Crystal  Symmetry  Method  Remark  Energy of mixing from Cd4HgSeTe4 and Mg4HgSeTe4 in the Imm2 structure [meV/atom]
Cd3 Hg1 Mg1 Se1 Te4  Cm  LDA  doubtful: it includes the strain energy of another functional's geometry  6.352
Cd2 Hg1 Mg2 Se1 Te4  Cm  LDA  doubtful: it includes the strain energy of another functional's geometry  1.949